First-principles data

[r2SCAN-D4//ωB97X-D3(BJ)] entrance-channel complex of the gas-phase RhCl(CO)2 + SiH3 → Rh(CO)2 + SiH3Cl abstraction, multiplicity: doublet (remark: not checked against measurements): ΔH(298 K) relative to separated reactants = -167.1 kJ/mol
[rev-vdW-DF2//r2SCAN+rVV10] fluorinated In2O3(111) surface of the bixbyite phase at a F coverage of 3.4 nm⁻², reaction In* + 3 F* + 2 HCl(g) → In vacancy + InFCl2(g) + 2 HF(g) at a top In atom (originally bonded to 3 O and 3 F), 1.78 nm² supercell (remark: r2SCAN+rVV10 missed its lab check on which materials etch): overall reaction energy, normalised to the number of atoms removed = 4.33 eV
[r2SCAN-D4//ωB97X-D3(BJ)] gas-phase dissociative electron attachment e⁻ + ZrCl(OMe) → ZrCl⁻ + OCH3 (remark: not checked against measurements; a ground state's spin is unsure): thermodynamic threshold energy at 0 K = 4.09 eV
[LAK on r2SCAN geometries] a-InGaZnO (In:Ga:Zn = 2:1:2), Zn atom (bonded to 4 O; 3.95 Å from the defect) at an O vacancy (charge 0; the missing O was bonded to 1 In, 1 Ga and 1 Zn; nearest metals Ga at 1.6 Å, Zn at 1.6 Å, In at 2.0 Å, In at 3.5 Å and Ga at 3.6 Å) (remark: such values missed their lab check; a learned potential made the glass): ⁶⁷Zn quadrupole coupling C_Q (eQV_zz/h) = 31.5 MHz
[r2SCAN meta-GGA] wz-ZnO with Mg on 25% of all cation sites, ordered into alternate cation layers along c, Zn36Mg12O48 supercell, cell shape and volume relaxed to zero stress (remark: not checked against measurements): static dielectric constant in the c-plane, strain-clamped = 7.74, low-frequency dielectric constant for E ∥ c, clamped cell = 8.52
[HSE06 hybrid DFT] MgAl2O4 spinel (Fd-3m), interstitial F, with the pure elements as reservoirs (remark: a lower state may be missing; the guest may have taken a host atom's site; not checked against measurements): defect formation energy ΔHD,q (q = +1, EF = EV) = -1.49 eV
[HSE06 hybrid DFT] an O vacancy with added N near the interface of amorphous SiO2 on amorphous InGaZnO4 (model 2), 6.6 Å into the amorphous InGaZnO4 from interface 1 (remark: one site in one model; a metastable level; includes a wider rearrangement of the stack; an unsure charge correction; this method missed its lab check): Fermi level above the amorphous InGaZnO4 VBM at which charge states +3 and +2 have equal formation energy = 1.58 eV
[r2SCAN meta-GGA] a-InGaZnO (In:Ga:Zn = 2:3:1), In atom (with a share of the trapped electrons; neighbours O at 2.13, 2.20, 2.21 and 2.32 Å; nearest metal Ga at 2.70 Å; 2.87 Å from the defect) at interstitial H (charge -1; as a hydroxyl; nearest metals Zn at 2.5 Å, Ga at 2.6 Å, In at 2.8 Å, In at 2.9 Å and In at 3.0 Å) (remark: such values missed their lab check, which had only other elements; a learned potential made the glass; metals trap two of the electrons, and in HSE06 such forms are almost never as stable as charge +1; includes a lasting rearrangement of the glass): ¹¹⁵In C_Q = -224 MHz, ηQ = 0.05
[PBEsol on r2SCAN+rVV10 geometries] a free-standing (010) film of 4 cation layers cut from monoclinic (P21/c) ZrO2, bare (remark: not checked against measurements; the film left that phase as it relaxed, and what it became depends on the search): surface excess energy per unit area relative to the parent crystal, averaged over both sides = 1.147 J/m^2, ΔE vs. bulk monoclinic (P21/c) = 479.8 meV per cation, absolute electrostatic potential energy difference between the vacuum regions on either side of the slab = 0.00 eV
[HSE06 hybrid DFT] amorphous Al2O3 on amorphous InGaZnO4, O atom (bonded to 3 Al at 1.81 to 1.98 Å; 4.8 Å from the defect's centre; 1.0 Å into the amorphous Al2O3 from the interface) at an O vacancy (charge 0; 2.0 Å into the amorphous Al2O3 from the interface) in a stack (remark: one small model of the interface; includes a wider rearrangement of the stack): O IAO charge (ground state) = -0.88 e
[r2SCAN + spin-orbit coupling] Ca5Ir (Pnma), r2SCAN structure, axes c < a < b: average Fermi velocity = 3.45 ×10⁵ m/s
[scalar-relativistic PBE0] Ni–Ni pair (neutral atoms, isolated), lowest-energy state found, with respect to the isolated atoms (remark: not checked against measurements): V(r = 0.6 Å) = 624.3 eV, V(r = 0.7 Å) = 353.8 eV, V(r = 0.8 Å) = 212.1 eV, V(r = 0.9 Å) = 126.6 eV, V(r = 1 Å) = 75.43 eV, V(r = 1.1 Å) = 44.81 eV
[HSE06-D3(BJ)//r2SCAN+rVV10] amorphous SiO2 surface bearing 4.1 OH groups per nm², bis(ethylcyclopentadienyl)ruthenium adsorbed on a full inhibitor layer of pivalic acid (bound by tBuCOOH + OH* → C5H9O2* + H2O; 2.8 per nm²), surface cell area 1.45 nm² (remark: not checked against measurements; one patch of a glass that a learned potential made; the slab has a lower form): non-dissociative adsorption energy (negative if bound) = -0.65 eV
[RPBE//rev-vdW-DF2] reaction HCl* → Cl* + H* on Ni/Si-terminated NiSi(010) (axes b < a < c) (remark: the reactant is unbound in this method, so this means little): transition-state energy relative to the adsorbed reactant = 0.17 eV
[harmonic transition-state theory on r2SCAN+rVV10//rev-vdW-DF2] reaction SiH3Cl* → SiH3* + Cl* on Si-terminated C54-TiSi2(111) precovered with 10.3 Cl per nm², supercell area of 1.36 nm² (remark: the same calculation in rev-vdW-DF2 missed its lab check on clean surfaces' barriers; the surface itself rearranges; the layer rearranges into a lower form than its reference; the layer has a lower arrangement that the search missed; the barrier may be too high, as the path starts above the reactants' lowest state; counts from the reactant's rearranged layer; the top may be too high, as its layer is in a higher form than the reactant's; may include a further rebuilding of the surface): base-10 logarithm of the forward reaction rate constant in s⁻¹ at 200 °C = -15.4, base-10 logarithm of the forward reaction rate constant in s⁻¹ at 300 °C = -10.9, base-10 logarithm of the forward reaction rate constant in s⁻¹ at 400 °C = -7.8, log10 of the reverse rate constant in s⁻¹ at 300 °C, per site at unit coverages = -3.3
[r2SCAN ΔSCF on r2SCAN+rVV10 geometries] pristine molybdenum (110) substrate, C atom (in C4H4S; bonded to H and 2 C, and to Mo of the surface; C-C 1.43 Å, C-surface Mo 2.59 Å) of reacted thiophene (rearranged), surface concentration Γ = 0.89 nm⁻² (remark: not checked against measurements; other products may be lower): core-level C 1s binding-energy shift (relative to C bonded to H and 2 C in gaseous thiophene, after adding the adsorbate-free surface's work function) = -1.26 eV, initial-state part of the C 1s shift (relative to C bonded to H and 2 C in gaseous thiophene, after adding the adsorbate-free surface's work function) = 1.82 eV, final-state (screening) part of the C 1s shift (relative to C bonded to H and 2 C in gaseous thiophene, after adding the adsorbate-free surface's work function) = -3.08 eV
[r2SCAN meta-GGA] InGaZnO4 (amorphous), O atom (neighbours Ga at 1.98 Å (which has 5 O), Zn at 2.01 Å (3 O), In at 2.23 Å (6 O), In at 2.23 Å (6 O); 3.23 Å from the defect) at an O vacancy (charge +1; the missing O was bonded to 1 Ga and 3 Zn; nearest metals Zn at 1.8 Å, Zn at 1.9 Å, Zn at 2.6 Å, Ga at 3.0 Å and In at 3.4 Å) (remark: not checked against measurements; a learned potential made the glass; this form is never the stable one in HSE06): ¹⁷O a_iso = -19.9 MHz, principal ¹⁷O HFCC (smallest in magnitude) = -12.9 MHz, principal value of A(¹⁷O) with the second-largest magnitude = -13.2 MHz, ¹⁷O hyperfine coupling Azz (largest-magnitude principal value) = -33.5 MHz
[HISS] diamond cubic elemental silicon (Fd-3m, #227), In_{Si} center, spin state with total moment 1 μB for defect charge 0 and 0 μB for defect charge -1 (remark: such values missed their lab check): ħω_eff, charge state q = 0, along the 0/-1 configuration coordinate = 24 meV, Franck–Condon relaxation energy in charge state -1 after a vertical transition from charge state 0 = 0.17 eV, S (q = -1, from the q = 0 geometry) = 5.8, ħω_eff, charge state q = -1, along the 0/-1 configuration coordinate = 30 meV, emission FWHM at 0 K for electron capture in charge state 0 = 0.17 eV
[HISS] a Ge dangling bond (backed by three Si) near the interface of SiO2 on relaxed Si0.75Ge0.25(001), 0.5 Å into the Si0.75Ge0.25 from interface 2, total charge 0, reaction: Ge• + H2 → Ge-H + H (remark: one path at one site in one model; the released atom ends up bonded, not free; the same calculation in HSE06 missed its lab check): reverse energy barrier = 1.15 eV
[r2SCAN+rVV10] anatase TiO2 with 1 Mg for Ti and 1 O vacancy in 12 formula units, lowest arrangement found, stress-free, space group P1 (remark: not checked against measurements): Mg-site ECoN = 4.9, maximum Mg displacement from the ideal position = 0.12 Å, maximum O displacement from the ideal position = 1.23 Å
[ωB97M-V//r2SCAN+rVV10] amorphous MoO3, OH coverage 4.1 nm⁻² (native MoOx model), reaction C3H9Si* + H2O → C3H10OSi + H* at a full inhibitor layer of (dimethylamino)trimethylsilane (bound by SiMe3(NMe2) + H* → SiC3H9* + C2H7N; 2.7 per nm²), surface cell area 1.46 nm² (remark: r2SCAN+rVV10 missed its lab check on layers' densities and losses; an approximate top, which may be no true saddle; one patch of a glass that a learned potential made): activation energy Ea referenced to the adsorbed state = 1.25 eV, saddle-point energy relative to the isolated reactants = 0.85 eV
[harmonic transition-state theory on RPBE//rev-vdW-DF2] decomposition of adsorbed CHCCHCHCCHO to adsorbed CHCCHCHC and adsorbed HCO on the W(110) surface: base-10 logarithm of the forward reaction rate constant in s⁻¹ at 200 °C = 5.0, base-10 logarithm of the forward reaction rate constant in s⁻¹ at 300 °C = 6.4, base-10 logarithm of the forward reaction rate constant in s⁻¹ at 400 °C = 7.5, log10 of the reverse rate constant in s⁻¹ at 300 °C, per site at unit coverages = 1.4
[rev-vdW-DF2//r2SCAN+rVV10] EtSH adsorbed on GaN(0001), with OH on three in four of the top Ga atoms and H2O on the rest, coverage 0.95 × 10¹⁴ cm⁻², molecular state (remark: not checked against measurements; the slab has an unscreened polarization field; the surface is metastable, as it has a lower form): adsorption energy E_ads (negative = exothermic) = -0.48 eV
[r2SCAN meta-GGA] interstitial oxygen near the interfaces of a HfO2/SiO2 bilayer dielectric on Si(110), 0.7 Å into the amorphous SiO2 from interface 3, the second interface of SiO2 with HfO2, bonded to 1 Hf + 1 O at charge 0, bonded to 3 Hf at charge -2, Fermi level at the VBM of Si, against O2 molecules (remark: one site in one model; a lower state of another sort isn't counted; not checked against measurements): defect formation energy in charge state 0 = 1.69 eV, defect formation energy in charge state -1 = 0.11 eV
[RPBE] Cl on Cu sites at the (211) twin boundary in θ-CuAl2, A = 0.74 nm² per solute (remark: not checked against measurements): Δ(2γ_int) per solute atom in the Rice-Wang model, solute at its most stable site on either fracture surface (negative = embrittling) = -3.31 eV
[ωB97M-V/SMD//B3LYP-D4] aqueous etch step in which HF plus H3O⁺ breaks the Si-O bond of Si(OH)2F-OH, associative route in 1 M pre-associated etchant with 3 extra explicit solvent waters (remark: this method missed its lab check): gas-phase electronic contribution to the activation free energy at 25 °C = -1.5 kJ/mol, implicit solvation contribution to the free energy barrier at 25 °C = -24.4 kJ/mol, zero-point energy contribution to the Gibbs free energy of activation at 25 °C = 16.9 kJ/mol, thermal enthalpy contribution to the Gibbs free energy of activation at 25 °C = -2.7 kJ/mol, -TΔS term in the Gibbs free energy barrier at 25 °C = 57.8 kJ/mol
[TASK] near-interface V_O in a Hf0.5Zr0.5O2/SiO2/Si(001) heterostructure, 0.1 Å into the amorphous SiO2 from interface 3, the second interface of SiO2 with Hf0.5Zr0.5O2, at a site bonded to 2 Hf + 1 Zr (remark: one site in one model; the same calculation in HSE06 missed its lab check): Fermi energy relative to the Si VBM at which charge states +1 and 0 are equally stable = 0.31 eV
[r2SCAN+rVV10] clean (0001) surface of ruthenium, full inhibitor layer of butanethiol (bound by BuSH → C4H9S* + ½ H2), A = 1.57 nm², θ = 5.7 molecules nm⁻²: maximum opening diameter after the weakest-bound molecule is lost = 2.3 Å, fraction of the surface shadowed by the molecules' van der Waals spheres = 0.99, largest opening diameter = 0.2 Å, average elevation of the molecules' outermost atoms above the surface = 7.7 Å
[DD-PBE0] one N atom replacing one O atom in amorphous In-Ga oxide (In:Ga atomic ratio 2:1), O site originally coordinated by Ga (1.85 Å) and two In (2.07, 2.11 Å), EF at the CBM, referenced to ½N2 and ½O2 (remark: a learned potential made the glass; not checked against measurements, and a related check on crystals missed; a single hole may be bound too weakly; one site in one model; may include the glass's own relaxation): formation energy in charge state 0 = 4.73 eV
[RPBE//rev-vdW-DF2] reaction 6 Pt(CH2CHCH2)2(g) + 5 SiH3N(CH3)2(g) → Pt6Si5(s) + 12 CH3CHCH2(g) + 4 HN(CH3)2(g) + CH3NCH2(g) (remark: this method missed its lab check, putting depositions too far uphill): electronic energy change of the reaction, ΔE = -16.09 eV, Gibbs free energy change at 200 °C for gaseous reactants and products each at 1 bar = -20.18 eV, Gibbs free energy change at 300 °C for gaseous reactants and products each at 1 bar = -21.20 eV, Gibbs free energy change at 400 °C for gaseous reactants and products each at 1 bar = -22.20 eV
[HSE06 hybrid DFT] polar orthorhombic (Pca21) HfO2 with Nb on 12.5% of the cation sites and N on 6.25% of the anion sites, stress-free, one quasi-random Hf28Nb4O60N4 cell, single domain, axis 1 the long one and 3 along the polarization as counted from fluorite (remark: not checked against measurements): stress-form piezoelectric constant (e33) = -1.17 C/m2, stress-form piezoelectric constant (e31) = -2.28 C/m2, stress-form piezoelectric constant (e32) = -1.55 C/m2, stress-form piezoelectric constant (e15) = -0.46 C/m2, stress-form piezoelectric constant (e24) = 0.60 C/m2
[r2SCAN+rVV10] antipolar orthorhombic (Pbca) ZrO2 with Co on 3.12% of the cation sites and compensating vacancies on 1.56% of the O sites, stress-free, one quasi-random Zr31CoO63 cell: cell volume normalised by the number of cation sites = 33.63 Å³, overall spin moment of the cell obtained from a parallel-spin initial guess = 3 μ_B